[r²SCAN] Sc2FeAu in P4/mmm: colour CIELAB (L*) = 74, colour CIELAB (a*) = 1, colour CIELAB (b*) = 5, colour CIELAB (C*) = 5